Calculated properties

Sr2FeSb2O6 (I4/mmm, #139) | r2SCAN | net magnetic moment: 0.0 μB/atom
InAlB2N4 (Pm) | GLLB-SC | theoretical smallest direct gap: 2.086 eV
WSeTe (P-6m2, #187) | LDA | theoretical band gap: 0.8 eV
TiZrO4 (P21) | PBE | mean distance from the Ti site to its 7 nearest neighbours: 2.071 Å
InGaNSb (Pmc21, #26), under uniaxial strain of +2% in the [001] direction | LDA | density of states within about 0.2 eV of the Fermi level: 0.127 states/eV per atom | energy relative to the unstrained cell: 3.239 meV/atom | uniaxial stress, positive in tension: 2.524 GPa
Rb2SnGeBr6 (P4/mmm, #123) | HSE06 | theoretical band gap: 0.3 eV
wurtzite indium monoarsenide, [1-100]–[11-20] shear strain: +2.25% | PBEsol | lowest optical phonon at the zone centre (negative if imaginary): 38.01 cm⁻¹
Ba2ZrPbO6 (Fm-3m), +0.75% biaxial strain in the (111) plane | PET-OMat-S (machine-learned potential) | energy relative to the unstrained cell: 1.266 meV/atom | mean in-plane stress, positive in tension: 1.715 GPa